baddeleyite-type HfO2, sulfur-vacancy pair (S_O–Va_Hf), charge -1, spin 1/2, on the O site with 3 Hf at a mean 2.08 Å, about C1 symmetry, nucleus: O with 3 Hf at 2.06 to 2.11 Å, 3.11 Å from the atom with the most spin / PBEsol on HSE06 geometries (remark: this charge is never the stable one) / isotropic ¹⁷O HFCC -11.5 MHz / ¹⁷O dipolar hyperfine coupling T (A∥ = a_iso + 2T) -5.34 MHz / ¹⁷O nuclear quadrupole coupling e²Qq/h 0.62 MHz / site spin magnetisation (Voronoi-cell integration) 0.043 electrons
oxygen-vacancy–selenium complex near the interface of an amorphous SiO2 film on amorphous InGaZnO4, 1.3 Å into the a-InGaZnO4 from interface 1 / HISS (remark: one site in one model; a lower structure may be missing; the passivant doesn't stay bonded at the defect; includes a wider rearrangement of the stack; an unsure charge correction; not checked against measurements) / energy required to remove the Se atom to a free atom, with the Fermi level at the VBM of amorphous InGaZnO4 9.94 eV / dissociation energy for release of a free Se atom, E_F at midgap of a-InGaZnO4 2.83 eV
cubic CaF2, oxygen-on-fluorine substitution (O_F), N↑ − N↓ equivalent to 1 μB at q = 0 and 0 μB at q = -1 / hybrid DFT (HSE06) (remark: such barriers missed their lab check, and real ones can be far lower) / classical e⁻ capture barrier (CCD curve crossing, q_initial = 0) 1.26 eV
clean (10-10) surface of β-Si3N4, Cl atom (bonded to Si; one of 3 alike) of intact adsorbed SiCl4, adsorbed at a surface density of 0.76 × 10¹⁴ per cm² / PBEsol ΔSCF on r²SCAN+rVV10 geometries (remark: not checked against measurements; at best metastable, as a reacted form is lower) / Cl 2p3/2 binding energy minus that of Cl bonded to Si in gaseous SiCl4 -0.02 eV